Calculated properties

monoclinic MgAgAlSe₃ in No. 8, -3% uniaxial strain along [010] by GW (G0W0@HSE06) -> theoretical bandgap 2.4 eV
trigonal ordered ZrS₀.₅Se₁.₂₅Te₀.₂₅ in No. 156 by r²SCAN+rVV10 -> density of states N(E) averaged over approximately E_F ± 0.4 eV 0.203 states/eV per atom
trigonal Ga₂Al₄AsBi₅ in No. 156 by MACE-MPA-0 (machine-learned potential) -> V/N 31 Å³ per atom
KIn3Sb2Te2 in P-4m2 by DFT (r2SCAN) -> theoretical lowest direct bandgap 0.436 eV
Rh4NiCu in P3m1, -2.4% uniaxial strain along [0001], other dimensions held by DFT (r2SCAN) -> magnetic moment 0.6 μB/atom
hexagonal InB₂ in No. 191 by hybrid DFT (HSE06) (remark: doubtful: it includes the strain energy of another functional's geometry) -> E_form 0.6 eV/atom
PbGeTeO6 in P312 by MS2 -> theoretical bandgap 2.4 eV
monoclinic Na₄K₂I₅Cl in No. 12, on the lattice of Na4Ag2I5Cl by hybrid DFT (HSE06) -> theoretical lowest direct bandgap 4.727 eV, harmonic average of the effective mass of holes over crystal directions 0.811 m₀